## TiNbCu [P4/nmm, no. 129]
DFT (r2SCAN) results
principal plasma energy ratio ħω_p,mid/ħω_p,max: 1
integrated solar absorptance A_sol of an optically flat surface: 37 %
T_vis (daylight, 10 nm thick film): 19 %
LSPR quality factor −ε′/ε″ (λ = 633 nm): 0.20
R(633 nm): 62 %
polarization contrast in reflectance at 633 nm: 7 points

## HfCoGa5 [P4/mmm]
DFT (r2SCAN) results
principal plasma energy ratio ħω_p,mid/ħω_p,max: 1
integrated solar absorptance A_sol of an optically flat surface: 42 %
T_vis (daylight, 200 nm thick film): 0.00 %
LSPR quality factor −ε′/ε″ (λ = 555 nm): 0.00
R(555 nm): 46 %
polarization contrast in reflectance at 555 nm: 14 points

## rock-salt SnTe [Fm-3m]
r2SCAN+rVV10 results
remark: only rough, in a semimetal
principal plasma energy ratio ħω_p,mid/ħω_p,max: 1

## HfCu [P4/nmm, no. 129]
DFT (r2SCAN) results
principal plasma energy ratio ħω_p,mid/ħω_p,max: 1
integrated solar absorptance A_sol of an optically flat surface: 45 %
LSPR quality factor −ε′/ε″ (λ = 1064 nm): 0.00
R(1064 nm): 46 %
polarization contrast in reflectance at 1064 nm: 10 points

## In8Te [I4/mmm]
DFT (r2SCAN) results
principal plasma energy ratio ħω_p,mid/ħω_p,max: 0.92
integrated solar absorptance A_sol of an optically flat surface: 16 %
T_vis (daylight, 200 nm thick film): 0.00 %
LSPR quality factor −ε′/ε″ (λ = 555 nm): 1.78
R(555 nm): 83 %
polarization contrast in reflectance at 555 nm: 1 points

## Tb2MgGe2 [P4/mbm]
DFT (r2SCAN) results
principal plasma energy ratio ħω_p,mid/ħω_p,max: 0.72
integrated solar absorptance A_sol of an optically flat surface: 53 %
T_vis (daylight, 10 nm thick film): 23 %
LSPR quality factor −ε′/ε″ (λ = 555 nm): 0.00
R(555 nm): 48 %
polarization contrast in reflectance at 555 nm: 7 points

## Li2PdGe [F-43m, no. 216]
r2SCAN+rVV10 results
principal plasma energy ratio ħω_p,mid/ħω_p,max: 1
integrated solar absorptance A_sol of an optically flat surface: 18 %
T_vis (daylight, 10 nm thick film): 69 %
LSPR quality factor −ε′/ε″ (λ = 633 nm): 5.73
R(633 nm): 91 %
polarization contrast in reflectance at 633 nm: 0 points

## MnRhSi [Pnma]
DFT (r2SCAN) results
principal plasma energy ratio ħω_p,mid/ħω_p,max: 0.89
integrated solar absorptance A_sol of an optically flat surface: 48 %
T_vis (daylight, 10 nm thick film): 23 %
LSPR quality factor −ε′/ε″ (λ = 633 nm): 0.00
R(633 nm): 53 %
polarization contrast in reflectance at 633 nm: 7 points

## Hf3C2O [C2/m, no. 12]
DFT (r2SCAN) results
principal plasma energy ratio ħω_p,mid/ħω_p,max: 0.70
integrated solar absorptance A_sol of an optically flat surface: 41 %
T_vis (daylight, 10 nm thick film): 55 %
LSPR quality factor −ε′/ε″ (λ = 633 nm): 0.61
R(633 nm): 58 %
polarization contrast in reflectance at 633 nm: 21 points

## Ta8CN7 [Fm-3m, no. 225]
DFT (r2SCAN) results
principal plasma energy ratio ħω_p,mid/ħω_p,max: 1
integrated solar absorptance A_sol of an optically flat surface: 12 %
T_vis (daylight, 200 nm thick film): 0.00 %
LSPR quality factor −ε′/ε″ (λ = 555 nm): 2.05
R(555 nm): 83 %
polarization contrast in reflectance at 555 nm: 0 points

## Pt3Pb2Te2 [Pmmn, no. 59]
DFT (r2SCAN) results
principal plasma energy ratio ħω_p,mid/ħω_p,max: 0.96
integrated solar absorptance A_sol of an optically flat surface: 51 %
T_vis (daylight, 10 nm thick film): 31 %
LSPR quality factor −ε′/ε″ (λ = 633 nm): 0.00
R(633 nm): 45 %
polarization contrast in reflectance at 633 nm: 7 points

## Co6Si2B [P-62m, no. 189]
DFT (r2SCAN) results
principal plasma energy ratio ħω_p,mid/ħω_p,max: 0.25
integrated solar absorptance A_sol of an optically flat surface: 45 %
T_vis (daylight, 200 nm thick film): 0.00 %
LSPR quality factor −ε′/ε″ (λ = 555 nm): 0.00
R(555 nm): 51 %
polarization contrast in reflectance at 555 nm: 8 points